compound; system; method; Hirshfeld partial charge summed over the first reactant's atoms [e]
an intermediate of the gas-phase ligand exchange Mo(N(CH3)2)4 + SiH2I2 → Mo(N(CH3)2)3I + SiH2IN(CH3)2; singlet, with both the old and the new bonds; ωB97X-V; 0.27
RuCl4···HCOOH precursor complex on the gas-phase protolysis pathway to Ru(HCOO)Cl3 + HCl; singlet; ωB97X-D3(BJ); -0.13